Computed values

[hybrid DFT (HSE06)] orthorhombic ZrCuSn in #62, at the r2SCAN equilibrium geometry, lattice constants ordered b < a < c: vF (Fermi-surface average) = 5.34 ×10⁵ m/s